Calculated properties

Q: What does SCAN give for orthorhombic In$_2$B$_3$N$_5$ (Fmm2) (remark: doubtful)?
A: The directionally averaged hole effective mass (harmonic mean) is 1.065 m₀.

Task: estimate the PBE result for tetragonal strontium stannate (P4/mbm).
Answer: directionally averaged hole effective mass (harmonic mean) 1.020 m₀